Calculated properties

## V_O near the SiO$_2$/4H-SiC(1-100) interface, z = 1.2 Å into a-SiO$_2$ (z = 0 at interface 2), bonding neighbors: 2 Si
HISS results
remark: one site in one model; a metastable level in HSE06; the defect moves or rebonds away from this site; the same calculation in HSE06 missed its lab check
transition level above valence band of 4H-SiC (0/-1): 2.88 eV
transition level above valence band of 4H-SiC (-1/-2): 2.87 eV